Simulation summary

## K2Ag2ZrS4 (C2), neutral antisite zirconium on the silver sublattice (ZrAg) (site 1 of 2), 36-atom host supercell, chemical potentials taken from the elemental phases
TM results
remark: doubtful: it includes the strain energy of another functional's geometry
formation energy: -0.17 eV

## BaO3 (010) surface (Aea2), t_film = 10.7 Å
HSEsol+SOC results
ionization energy: 5.29 eV

## Zr2VCo2Cu (C2/m)
DFT-PBEsol results
density of states within about 0.4 eV of the Fermi level: 1.090 states/eV per atom
shear modulus (Hill average): 73.26 GPa
Young's modulus (Hill average): 193.1 GPa
highest zone-centre vibration of the computed cell: 307.1 cm⁻¹
energy of mixing from Zr2VCo3 and Zr2VCu3 in the R-3m structure: 22.43 meV/atom
Poisson's ratio (Hill average): 0.318

## Nb3IrPt2 (110) surface (P4/mmm), t_film = 6.0 Å
DFT-r2SCAN results
mean distance to the nearest neighbour: 2.740 Å
distance between the film's outermost nuclei: 4.033 Å
shortest distance between two atoms: 2.700 Å